First-principles data

Q: What does PBEsol give for Sr2HfZrN4 (C2/m) (+1.5% uniaxial strain along [100])?
A: The energy relative to the unstrained cell is 3.055 meV/atom and the uniaxial stress, positive in tension is 4.738 GPa.

Task: estimate the LDA result for Ti2VS2Se4 (No. 156) (+0.75% [1-100] uniaxial strain).
Answer: density of states within about 0.2 eV of the Fermi level 0.405 states/eV per atom, spin polarisation near the Fermi level 11.15 % and largest spin moment on one atom 0.866 μB